First-principles data

LDA predicts that Cd₅HgSe₆ in P3̄m1 has an average volume per atom of 22 Å³/atom.
PBE predicts that TiMoCoAl in Pmmm (biaxial ε∥ = +1.5%, (010) plane) has an average volume per atom of 14 Å³/atom.
PBE predicts that CdZnSe2 in P3m1 has an average volume per atom of 27 Å³/atom.
PBEsol predicts that GaInPSb in R3m (uniaxial strain ∥ [0001]: -1.6%) has an average volume per atom of 27 Å³/atom.